Calculated properties

HSE06 gives a titanium-for-silicon substitution adjacent to a silicon antisite on the nitrogen site in β-silicon nitride (charge +2, spin 3/2, on the N site with 3 Si at a mean 1.74 Å, about Cs symmetry, nucleus: N with 3 Si at 1.72 to 1.76 Å, 3.34 Å from the atom with the most spin, mean of 2 alike) (remark: the ground state is unsure) a ¹⁴N A-tensor eigenvalue of smallest magnitude of 4.46 MHz, a ¹⁴N HFC principal value Aii (second largest in magnitude) of 4.57 MHz, a largest-magnitude principal value of the ¹⁴N hyperfine tensor of 6.26 MHz and a core spin-polarisation contribution to the ¹⁴N Fermi contact term of -0.42 MHz. HSE06 predicts that a silicon-for-gallium substitution adjacent to a manganese-for-gallium substitution in wurtzite gallium nitride (charge 0, spin 5/2, about Cs symmetry, nucleus: N with 3 Ga at 1.90 to 1.91 Å and 1 Mn at 2.07 Å, 2.07 Å from the atom with the most spin, mean of 2 alike) has a ¹⁴N A-tensor eigenvalue of smallest magnitude of 0.81 MHz, a ¹⁴N HFC principal value Aii (second largest in magnitude) of 0.90 MHz, a largest-magnitude principal value of the ¹⁴N hyperfine tensor of 1.88 MHz and a core spin-polarisation contribution to the ¹⁴N Fermi contact term of -0.32 MHz.